Computed values

## β-Si<sub>3</sub>N<sub>4</sub>(0001) slab terminated by 6.0 OH and 6.0 NH per square nanometer of surface, C atom (in C6H18HfN3; bonded to 3 H and N; one of 6 alike) of the adsorbed product of the step O-H* + Hf(NMe2)4 → O-Hf(NMe2)3* + HNMe2, adsorbate coverage of 0.67 per nm²
HSE06 ΔSCF on r2SCAN+rVV10 geometries results
remark: not checked against measurements; the surface is metastable, as it has a lower form; the product may have lower forms
carbon 1s core-electron binding-energy shift relative to C bonded to 3 H and N in gaseous Hf(NMe2)4, averaged over 8 such atoms: 0.13 eV

## C in Fd-3m, vacancy of C next to interstitial H, charge -3, atom: C with 3 C at 1.48 Å, 1.7 Å from the defect
PBEsol ΔSCF on r2SCAN geometries results
remark: such values missed their lab check; one k-point can split like atoms by about 0.3 eV
C 1s BE shift vs. pristine crystal: -5.90 eV

## 4H-SiC slab with a bare (11-20) face, C atom (bonded to 3 H and C) of intact adsorbed EtSH, adsorbate coverage of 0.93 per nm²
r2SCAN ΔSCF on r2SCAN+rVV10 geometries results
remark: not checked against measurements; at best metastable, as a reacted form is lower
C 1s binding energy shift relative to C bonded to 3 H and C in gas-phase ethanethiol: -0.22 eV
initial-state part of the C 1s shift (relative to C bonded to 3 H and C in gaseous EtSH): 1.21 eV
final-state (screening) part of the C 1s shift (relative to C bonded to 3 H and C in gaseous EtSH): -1.43 eV

## bare C54-TiSi2(001), C atom (bonded to N and 3 C; C-N 1.44 Å, C-C 1.54 Å) of intact adsorbed W(NtBu)2(NMe2)2, coverage 0.64 per nm²
RPBE ΔSCF on r2SCAN+rVV10 geometries results
remark: not checked against measurements; the thin slab distorts; the surface is metastable, as it has a lower form; partly dissociated, with a bond stretched by over 18%; a bond of the surface opens
core-level C 1s binding-energy shift (relative to C bonded to N and 3 C in gaseous W(NtBu)2(NMe2)2, after adding the adsorbate-free surface's work function): -1.04 eV